Q: What does r²SCAN give for CaRh6Zn5 [Immm]?
A: The average atomic basin volume of calcium from Bader analysis is 10.5 Å³, the average atomic basin volume of rhodium from Bader analysis is 17.3 Å³ and the average atomic basin volume of zinc from Bader analysis is 11.2 Å³.